DFT results

Within r²SCAN+rVV10 on rescaled rev-vdW-DF2 geometries, an adsorbed Cl atom on CoAl(110) with mixed Al–Co termination (chlorine in the energetically favored site, area density 1.5 nm⁻²) (remark: the same calculation in rev-vdW-DF2 missed its lab check on pure metals; the slab may have a lower magnetic state) is found to have an E<sub>ads</sub>(Cl) with μ_Cl = E(HCl, g) − ½ E(H<sub>2</sub>, g), negative if exothermic of -1.62 eV.
the reaction SiH4* → SiH3* + H* on Ni/Si-terminated NiSi(111) precovered with 1.9 (EtCp) per nm² (1.54 nm² cell) was studied in r²SCAN+rVV10//rev-vdW-DF2 (remark: the same calculation in rev-vdW-DF2 missed its lab check on clean surfaces' barriers; an adsorbed state may be short-lived; the saddle has no imaginary mode on a rigid slab), where its intrinsic activation energy of the surface step, from the adsorbed reactant equals 0.10 eV.